Compound; Case; Method; TS bond length of the new Ga-Ge bond [Å]; TS bond length of the new C-H bond [Å]; TS bond length of the scissile Ga-C bond [Å]; TS bond length of the scissile Ge-H bond [Å]; Lower bound on the imaginary frequency of the transition state [1/cm]
(2×1) phase of H-capped Si(001); "reaction Ga(CH3)3(g) + H* → Ga(CH3)2* + CH4(g) (exchange with a surface group; the two bonds swap partners) at a surface Ge atom next to Si, 2.36 nm² cell"; r²SCAN+rVV10; 2.75; 1.58; 2.16; 1.87; 1060